| crystal | symmetry | case | method | remark | maximum zone-center phonon frequency (no LO-TO splitting) [cm-1] |
|---|---|---|---|---|---|
| Ge7S5SeTe | R3m | - | DFT (r2SCAN) | doubtful: it relaxed to a cell whose proportions differ from the given one's by over 8%; without LO-TO splitting | 281 |
| CaGaLiNi | R3m | on the lattice of SrNiLiGa | hybrid DFT (HSE06) | without LO-TO splitting | 369 |
| AlAs2B | P-4m2 | +1.5% biaxial strain in the (001) plane | DFT-PBEsol | without LO-TO splitting | 607 |
| Li2MgSe4Ti | P2/m | on the lattice of Li2MgZrSe4 | PET-OMAD-S+D3(BJ) (machine-learned potential) | without LO-TO splitting | 318 |
| BiIn2SbTe6 | Cm | - | r2SCAN+D3(BJ) | without LO-TO splitting | 169 |
| fluorite-type PtAl2 | Fm-3m | +3.38% shear strain between [001] and [110] | hybrid DFT (HSE06) | without LO-TO splitting | 298 |
| Sn4Se3Te | R-3m | on the lattice of Pb4Se3Te | PET-MAD-S 1.6 (machine-learned potential) | without LO-TO splitting | 148 |
| CsF5Sr2 | I4/mmm | - | DFT (r2SCAN) | without LO-TO splitting | 363 |